compound & system & functional & remark & site-to-site standard deviation of the initial-state oxygen 1s core-level shift [eV] & lowest initial-state O 1s core-level shift (CLS) with respect to the mean binding energy [eV] & highest initial-state O 1s core-level shift (CLS) with respect to the atoms' mean binding energy [eV] \\
\hline
In-Ga-O in the amorphous phase (In:Ga at. ratio 1:1) & 108 O atoms, non-defective cell, melt-quench realization 5 & DFT (r2SCAN) & not checked against measurements; a learned potential made the glass & 0.39 & -1.20 & 0.98 \\